Simulation summary

ThCdNa2Te4 (P2/m) / MS0 (remark: doubtful) / conduction-band effective mass: 0.60 mₑ